First-principles data

CoIr2PdGe4 (No. 6) by PBEsol => average distance from the Ir site to its 10 nearest neighbors 2.674 Å